First-principles data

## P21/c ZrO2 with 12.5% of the cations replaced by Al and 6.25% by W, no applied stress, one SQS realization with cell contents Zr26Al4W2O64
r2SCAN+rVV10 results
remark: not checked against measurements
shortest pseudocubic lattice parameter: 5.089 Å
bpc (apc ≤ bpc ≤ cpc): 5.099 Å
longest cell edge in the pseudocubic setting: 5.339 Å